- β-Si3N4, Nb_{Si}, charge +1, no free-carrier scattering, 1e20 defects/cm³: HSE06 (partly with r2SCAN force constants) + T-matrix and Boltzmann transport (remark: the same calculation in r2SCAN missed its lab check on dopants that give free carriers; the defect's scattering is probably a little low; this method makes the pure crystal's conductivity far too high) mean phonon-defect scattering rate from the force-constant change alone (2 THz) 0.86 ns⁻¹, mean phonon-defect scattering rate from the force-constant change alone (3 THz) 10 ns⁻¹, mean phonon-defect scattering rate from the force-constant change alone (4 THz) 16 ns⁻¹, mean phonon-defect scattering rate from the force-constant change alone (6 THz) 95 ns⁻¹, mean phonon-defect scattering rate from the force-constant change alone (8 THz) 97 ns⁻¹, mean phonon-defect scattering rate from the force-constant change alone (12 THz) 77 ns⁻¹
- lone Mn ad-atom on Cu(100): RPBE (remark: the same calculation in r2SCAN+rVV10 missed its lab check on barriers) hopping diffusion barrier in the easiest direction 0.409 eV, barrier for exchange with a surface atom 0.738 eV